TiSi₄C₅ [I4̄], biaxial ε_∥ = +1.2%, (001) plane / PET-MAD-S 1.6 (machine-learned potential) / E_strained − E_unstrained: 3.077 meV atom⁻¹ / ⟨σ_∥⟩ (tension positive): 3.814 GPa
Al₃InAs₂P₂ [P3m1] / DFT-r2SCAN / ρ_calc: 3.684 g/cm³ / mean nearest-neighbor separation: 2.419 Å / unit-cell edge length a: 4.010 Å / c: 13.19 Å / ⟨d⟩ from the As site to its 4 NNs: 2.481 Å
chalcopyrite MgGeP₂ / r2SCAN+rVV10 (remark: doubtful: it includes the strain energy of another functional's geometry) / E_form: -0.39 eV/atom
PtRu [P4/mmm] / r2SCAN-L / atomic volume: 14.7 Å³/atom
SeO2 [P42/mbc], -2% biaxial strain in the (001) plane / HISS / calculated energy band gap: 5.79 eV
ZnCd₂Mg₂Se₅ [Imm2] / DFT-HSE06 / lowest optical phonon frequency at Γ (imaginary shown as negative): 40.80 cm^-1
Hg₇SeTe₆ [R3m] / PET-OMAD-S (machine-learned potential) / E_form: -0.14 eV/atom
In₂PdNi [P4/mmm] / DFT-PBEsol / atomic volume: 16.1 Å³/atom